First-principles data

r2SCAN on HSE06 geometries gives a complex of a silver substitutional and interstitial hydrogen (Ag_Si–H_i) in c-Si (charge -1, spin 1/2, about Cs symmetry, nucleus: Ag with 1 H at 1.76 Å and 4 Si at 2.36 to 2.79 Å, part of the defect, 2.45 Å from the atom with the most spin) (remark: transition-metal guests' couplings missed their lab check; not fully relaxed; the orbital term is left out, and may be large) a silver-107 anisotropic hyperfine interaction parameter b (with A∥ = a + 2b) of -16.3 MHz.